First-principles data

non-crystalline InGaZnO4 formed by cooling at 270 kelvin per picosecond, O atom (bonded to 3 In and 1 Zn; 2.60 Å from the defect) at an O vacancy holding one H (charge +1; as H on metal; the missing O was bonded to 1 In and 2 Zn; nearest metals Zn at 1.8 Å, In at 2.2 Å, Zn at 2.3 Å, In at 2.8 Å and Ga at 3.1 Å)
functional: DFT-r2SCAN
remark: not checked against measurements; a learned potential made the glass; includes a lasting rearrangement of the glass; without the cell's charged background, about 0.2 eV higher per unit of positive charge; with the core hole its sign may differ
ΔE_B(O 1s, initial state) with respect to the pristine-film O average: 0.39 eV
initial-state chemical shift of the O 1s XPS binding energy from the same atom's defect-free value: 0.26 eV

a-InZnO (In:Zn = 1:3), O atom (bonded to 1 In and 3 Zn; 3.60 Å from the defect) at interstitial H (charge +1; as a hydroxyl; nearest metals Zn at 2.3 Å, Zn at 2.4 Å, Zn at 2.5 Å, Zn at 2.6 Å and Zn at 2.7 Å)
functional: DFT-r2SCAN
remark: not checked against measurements; a learned potential made the glass; without the cell's charged background, about 0.2 eV higher per unit of positive charge; with the core hole its sign may differ
ΔE_B(O 1s, initial state) with respect to the pristine-film O average: 0.65 eV
initial-state chemical shift of the O 1s XPS binding energy from the same atom's defect-free value: 0.64 eV

amorphous In-Ga-Zn-O (In:Ga:Zn = 1:3:2), O atom (bonded to 3 Ga; to 3 Ga and 1 Zn without the defect; 2.51 Å from the defect) at interstitial H (charge -1; as H on metal; nearest metals Zn at 1.6 Å, Ga at 1.8 Å, Zn at 2.8 Å, Zn at 2.9 Å and Ga at 2.9 Å)
functional: DFT-r2SCAN
remark: not checked against measurements; a learned potential made the glass; usually not the lowest form at this charge; without the cell's charged background, about 0.2 eV higher per unit of positive charge; with the core hole its sign may differ
ΔE_B(O 1s, initial state) with respect to the pristine-film O average: 0.20 eV
initial-state chemical shift of the O 1s XPS binding energy from the same atom's defect-free value: -0.64 eV

amorphous In-Ga-Zn-O (In:Ga:Zn = 2:2:1), O atom (bonded to 3 In and 1 Ga; 3.73 Å from the defect) at interstitial H (charge -1; as H on metal; nearest metals In at 1.9 Å, In at 2.0 Å, Ga at 2.8 Å, Ga at 3.0 Å and In at 3.3 Å)
functional: DFT-r2SCAN
remark: not checked against measurements; a learned potential made the glass; usually not the lowest form at this charge; without the cell's charged background, about 0.2 eV higher per unit of positive charge; with the core hole its sign may differ
ΔE_B(O 1s, initial state) with respect to the pristine-film O average: -0.28 eV
initial-state chemical shift of the O 1s XPS binding energy from the same atom's defect-free value: -0.29 eV